Calculated properties

1. monoclinic InGa2AlO6 (P2_1/m): r2SCAN, of the electrons alone, at long wavelengths optical anisotropy Δn 0.040, optical index n 1.906